Computed values

Formula & Symmetry & Functional & Calculated direct–fundamental quasiparticle gap difference (G₀W₀, electron–hole interaction neglected) [eV] \\
\hline
K2Ag2SnSe4 & P2/c & G₀W₀@r2SCAN & 0.00 \\
BaAl2GeS6 & P1, No. 1 & G₀W₀@r2SCAN & 0.10 \\
Ba2ZnSi2O7 & P-42_1m, No. 113 & G₀W₀@r2SCAN & 0.36 \\
Li2CaGeO4 (lithium calcium germanate) & I-42m, No. 121 & G₀W₀@r2SCAN & 0.00 \\
Ba6Y2Al4O15 & P2/c, No. 13 & G₀W₀@r2SCAN & 0.00 \\
La3AlO6 & Cmc2_1, No. 36 & G₀W₀@r2SCAN & 0.15 \\
In3GaO6 & R-3 & G₀W₀@r2SCAN & 0.12 \\
YIn(AsO4)2 & I-4m2, No. 119 & G₀W₀@r2SCAN & 0.02 \\
TlHgSbTe3 & Cmc21 & G₀W₀@r2SCAN & 0.23 \\
InTeSe & P2_1/c, No. 14 & G₀W₀@r2SCAN & 0.14 \\
Sc2TiO5 & Cmc2_1, No. 36 & G₀W₀@r2SCAN & 0.04 \\
Ba3Hf2O7 & I4/mmm & G₀W₀@r2SCAN & 0.10 \\